First-principles data

Si(100)-(2×1):Cl with one Cl per dimer atom, reaction aniline → NHPh* + H* (by N-H scission, opening one of the surface's Si-Si bonds), lateral cell area: 1.18 nm² by r2SCAN+rVV10 (remark: this method missed its lab check on barriers) → activation barrier from the adsorbed state 1.54 eV, ΔE‡ relative to the separated reactants 1.15 eV